{"formula": "SiH3SiHSiH3 adsorbate on a C54-type TiSi2(111) slab with Si termination and 4.4 preadsorbed CH3CH(CH3)O per nm²", "case": "slab area 1.36 × 10⁻¹⁴ cm² per cell", "xc": "optB88-vdW//rev-vdW-DF2", "remark": "the same calculation in rev-vdW-DF2 missed its lab check on clean surfaces; the surface itself rearranges; an adsorbed state may be short-lived; the layer has a lower arrangement that the search missed; the search may have missed a lower arrangement of the layer", "formation energy (against SiH4(g) and H2(g)) [eV]": 1.47, "change in adsorption energy from the clean surface (positive if weaker) [eV]": 2.17}
{"formula": "SiO2 on the polar faces of 4H-SiC", "case": "O vacancy with added F (charge +1; 0.9 Å into the amorphous SiO2 from the interface at the Si face (0001) of 4H-SiC; nearest its centre are F at 0.0 Å, Si at 1.7 Å and Si at 1.8 Å) in a stack", "xc": "PBEsol on HSE06 geometries", "remark": "atoms' shifts narrowly missed their lab check; one small model of the interface", "initial-state C 1s binding-energy shift caused by the defect (one atom 2.9 Å from the defect's centre) [eV]": 0.72, "initial-state C 1s binding-energy shift caused by the defect (one atom 3.0 Å from the defect's centre) [eV]": 0.72, "initial-state O 1s binding-energy shift caused by the defect (one atom 3.1 Å from the defect's centre) [eV]": 0.47, "initial-state O 1s binding-energy shift caused by the defect (one atom 3.2 Å from the defect's centre) [eV]": 0.45, "initial-state O 1s binding-energy shift caused by the defect (mean over 2 atoms 3.3 Å from the defect's centre) [eV]": 0.46, "initial-state Si 2p binding-energy shift caused by the defect (one atom 3.4 Å from the defect's centre) [eV]": 0.45}
{"formula": "antipolar orthorhombic (Pbca) Hf0.5Zr0.5O2 with Ge on 3.12% of the cation sites and Ti on 3.12% of the cation sites", "case": "stress-free, one quasi-random Hf15Zr15GeTiO64 cell", "xc": "DFT-r2SCAN", "remark": "not checked against measurements", "shortest edge of the pseudocubic cell [Å]": 5.012, "middle edge of the pseudocubic cell [Å]": 5.066, "longest edge of the pseudocubic cell [Å]": 5.225}
{"formula": "amorphous In-Ga oxide (In:Ga = 2:1)", "case": "O atom (bonded to 1 In and 2 Ga; to 2 In and 2 Ga without the defect; 2.89 Å from the defect) at an O vacancy (charge 0; the missing O was bonded to 2 In and 1 Ga; nearest metals Ga at 1.5 Å, In at 1.9 Å, In at 2.4 Å, In at 3.2 Å and Ga at 3.3 Å)", "xc": "DFT-r2SCAN", "remark": "such values missed their lab check; a learned potential made the glass", "quadrupole coupling C_Q of ¹⁷O [MHz]": 2.90, "field-gradient asymmetry η": 0.55}
{"formula": "reaction Ti(CH3)2Cp2* → Ti(cyclo[CCHCHCHCH])(CH3)2(Cp)* + H* on Si/Ti-terminated Ti5Si3(0001)", "xc": "RPBE//rev-vdW-DF2", "remark": "this method puts whole depositions too far uphill; the program warned about an electronic state; an adsorbate's ring lies on the surface, and has nearly left its metal", "reaction energy (each species adsorbed separately) [eV]": -0.82}
{"formula": "4H-SiC", "sg": "P63mc", "case": "F on C's site next to interstitial F, on the quasi-cubic site of C, net spin 0 μB at charge +2 and 1 μB at charge +1", "xc": "DFT-r2SCAN", "remark": "this method missed its lab check", "transition level above valence band (+2/+1) [eV]": 1.84, "transition level below conduction band (+2/+1) [eV]": 0.77}
{"formula": "fluorinated (0001)-oriented alpha-phase Al2O3, fluorine areal density 10.2×10¹⁴ cm⁻²", "case": "reaction Al* + F* + HI(g) → AlI* + HF(g) at a top Al atom (originally bonded to 3 F and 3 O), on a reconstructed surface, cell area 1.37 nm²", "xc": "ωB97M-V//r2SCAN+rVV10", "remark": "not checked against measurements; the surface has many rebuilt forms, and lower ones may exist", "reaction energy of the ligand's uptake [eV]": -0.02}
{"formula": "tungsten on the hafnium site near the a-HfO2/1L-WSe2 interface", "case": "layer: amorphous HfO2, distance from interface 1: 1.8 Å, bonded atoms: 5 O", "xc": "HSE06+D3(BJ)", "remark": "one site in one model; includes a wider rearrangement of the stack; this method missed its lab check; includes rebonding", "vertical level above valence band of monolayer WSe2 (charge +2 to +1) [eV]": 1.69, "relaxation energy after the vertical transition (charge +2 to +1) [eV]": 1.21, "vertical level above valence band of monolayer WSe2 (charge +1 to +2) [eV]": -0.49, "relaxation energy after the vertical transition (charge +1 to +2) [eV]": 0.97, "mass-weighted displacement ΔQ between the charge states (+2/+1) [amu^½ Å]": 3.2}
{"formula": "gaseous Mo(SiH2Br)Br3", "xc": "ωB97X-D3(BJ)", "dipole moment [D]": 1.57}
{"formula": "bare Ni(111) substrate", "case": "ordered monolayer of the amine C12H27N (R-NH2 → RNH2*, R = dodecyl), 1-molecule cell, 3.85 molecules/nm²", "xc": "BEEF-vdW on rev-vdW-DF2 geometries", "remark": "not checked against measurements", "reaction energy per molecule (from the uncoated surface and the gas, negative if favourable) [eV]": -0.97, "work function of the uncoated surface [eV]": 5.28}
{"formula": "a 4-layer stack of GaS in AbbA BaaB AccA CaaC stacking", "case": "sites lettered from the bottom, anions in capitals", "xc": "DFT (LDA)", "remark": "not checked against measurements", "mean electrostatic potential at layer 2's atoms minus layer 1's (from the bottom) [mV]": 6.0, "mean electrostatic potential at layer 3's atoms minus layer 2's (from the bottom) [mV]": -23.8, "mean electrostatic potential at layer 4's atoms minus layer 3's (from the bottom) [mV]": -5.3}
{"formula": "underdense amorphous InGaZnO4 of density 4.75 g/cm³", "case": "O atom (neighbours Ga at 1.83 Å (which has 4 O), Zn at 2.03 Å (4 O), In at 2.17 Å (5 O)), non-defective cell, melt-quench realization 7, spectrum broadened by 1 eV, photon energies calibrated using the experimental ZnO peak", "xc": "r2SCAN with a full core hole", "remark": "not checked against measurements; a learned potential made the glass", "peak cross-section of the O K-edge absorption (the only peak) [Mb]": 1.10}
{"formula": "SiO2 on (001) silicon under 1.5% in-plane biaxial compression", "case": "Si atom (bonded to 4 O at 1.61 to 1.62 Å; bonded to the added O; 4.7 Å into the amorphous SiO2 from the interface) at interstitial O (charge -1; spin moment 1 μB; 4.1 Å into the amorphous SiO2 from the interface) in a stack", "xc": "PBEsol ΔSCF on HSE06 geometries", "remark": "atoms' shifts narrowly missed their lab check; one small model of the interface; includes a wider rearrangement of the stack; atoms move off their sites; a lower structure may be missing; the frozen core made Si's shifts 12% too large in test molecules; includes this model's interface dipole; not converged with the cell's size", "initial-state part of the Si 2p shift (relative to the mean line inside the Si without the defect) [eV]": 1.28}
{"formula": "BiSbTe3", "sg": "P2/m", "case": "ruthenium substituting for bismuth, ordered structure, atoms exchanged with the bulk elements", "xc": "DFT-HSE06", "remark": "an unsure finite-size correction; a hybrid suits this metal reservoir poorly; not checked against measurements", "formation energy with Fermi level in mid gap [eV]": 0.35, "most stable charge with Fermi level in mid gap [e]": -1, "formation energy with Fermi level at valence band top (charge 0) [eV]": 0.63, "formation energy with Fermi level at valence band top (charge -1) [eV]": 0.66}
{"formula": "Pt(111)/m-HfO2(010)/Pt(111) MIM stack", "case": "Hf atom (bonded to 6 O at 1.98 to 2.69 Å and 1 F at 2.13 Å; bonded to the added F; 3.0 Å into the monoclinic HfO2(010) from the electrode's outer plane) at interstitial F (1.9 Å into the monoclinic HfO2(010) from the electrode's outer plane) in a stack", "xc": "PBEsol ΔSCF on r2SCAN geometries", "remark": "atoms' shifts narrowly missed their lab check; one small model of the interface; the oxide's binding energies are probably too high", "difference of the Hf 4f binding energy from that of gaseous HfF4 (the solid's counted from the Fermi level, and the gas's from the vacuum level) [eV]": -9.03}
{"formula": "zinc blende BN", "case": "complex formed by carbon substituting for boron and carbon substituting for boron, charge -1, spin 1/2, about C1 symmetry, nucleus: B with 4 N at 1.53 to 1.56 Å, 2.5 Å from the atom with the most spin", "xc": "r2SCAN on HSE06 geometries", "remark": "this charge is never the stable one; in a test radical the isotropic part was over 25% off the all-electron value", "isotropic ¹¹B hyperfine coupling a [MHz]": 18.8, "axial ¹¹B hyperfine coupling b (A∥ = a + 2b) [MHz]": 1.79}
{"formula": "Si-doped wurtzite Zn0.67Mg0.33O with Si on 2.08% of cation sites and charge-compensating vacancies on 2.08% of cation sites", "case": "zero stress, one Zn30Mg16SiO48 special quasirandom structure (SQS)", "xc": "r2SCAN+rVV10", "volume per cation site [Å³]": 23.35, "c/a ratio": 1.589, "mean internal parameter u": 0.3834}
{"formula": "amorphous In-Ga-Zn-O (In:Ga:Zn = 3:1:1)", "case": "nearest metal to an H on metal at an O vacancy holding one H (charge -1; with two electrons trapped on metals)", "xc": "LAK ΔSCF on r2SCAN geometries", "remark": "not checked against measurements; a learned potential made the glass; without the cell's charged background, about 0.2 eV higher per unit of positive charge; most sites may ionize in a larger cell; some sites include a lasting rearrangement of the glass; most sites are probably less stable than at charge +1", "core-level In 3d binding-energy shift (relative to its element's mean in the defect-free film, mean over the 4 sites where it's bonded to 4 O and 1 H) [eV]": -0.06, "core-level In 3d binding-energy shift (relative to its element's mean in the defect-free film, mean over the 6 sites where it's bonded to 5 O and 1 H) [eV]": 0.00}
{"formula": "amorphous In-Ga-O with In:Ga = 1:2", "case": "O atom (bonded to 2 In and 1 Ga at 1.85 to 2.09 Å), defect-free, melt-quenched sample 7", "xc": "LAK on r2SCAN geometries", "remark": "such values missed their lab check; a learned potential made the glass", "quadrupole coupling C_Q of ¹⁷O [MHz]": 4.52}
{"formula": "a shorted capacitor of polar (Pca21) Hf0.5Zr0.5O2 (001) between Mo(110) electrodes", "case": "8 cation planes thick, ordered alloy, bcc Mo strained to fit the film, single domain, polarization counted from cubic fluorite, with Ge in place of all the outermost cations at its top interface, polarized away from the top interface, planes counted from the interface that the polarization points away from", "xc": "r2SCAN+rVV10", "remark": "not checked against measurements; an interface reacted; the film became distorted at an interface", "density of states at the Fermi level in cation plane 1 [per eV per cation]": 0.044, "density of states at the Fermi level in cation plane 2 [per eV per cation]": 0.0035, "density of states at the Fermi level in cation plane 3 [per eV per cation]": 0.00043, "density of states at the Fermi level in cation plane 4 [per eV per cation]": 3e-05, "density of states at the Fermi level in cation plane 5 [per eV per cation]": 3.9e-05, "density of states at the Fermi level in cation plane 6 [per eV per cation]": 0.00055}
{"formula": "amorphous Ga-Zn-O with Ga:Zn = 5:1", "case": "O atom (bonded to 3 Ga; 3.98 Å from the defect) at interstitial H (charge -1; as a hydroxyl; nearest metals Ga at 2.3 Å, Ga at 2.5 Å, Ga at 2.6 Å, Zn at 2.7 Å and Ga at 2.9 Å)", "xc": "HSE06 on r2SCAN geometries", "remark": "such values missed their lab check; a learned potential made the glass; metals trap two of the electrons", "quadrupole coupling C_Q of ¹⁷O [MHz]": 6.38}
{"formula": "Hf", "sg": "P63/mmc", "case": "dissolved Ag", "xc": "RPBE on r2SCAN geometries", "remark": "the same calculation in r2SCAN missed its lab check on differences between solutes", "equilibrium activation energy of diffusion by vacancies, from its most stable site [eV]": 3.04}
{"formula": "gas-phase protolysis Rh(EtCp)(cod) + CH3OH → Rh(CH3O)(cod) + EtCpH", "case": "EtCpH: 1-ethylcyclopentadiene, cod: 1,5-cyclooctadiene", "xc": "PBE0-D3(BJ)//ωB97X-D3(BJ)", "remark": "the same calculation in ωB97M-V missed its lab check on activation energies; the saddle lies below the separated products", "activation enthalpy at 298 K (from separated reactants, singlet path) [kJ/mol]": 99.7}
{"formula": "gas-phase dissociation SbCl2(OiPr)⁺ → SbCl(OiPr) + Cl⁺", "xc": "ωB97M-V//ωB97X-D3(BJ)", "remark": "not checked against measurements; the ion is at best metastable", "dissociation energy at 0 K [eV]": 7.03}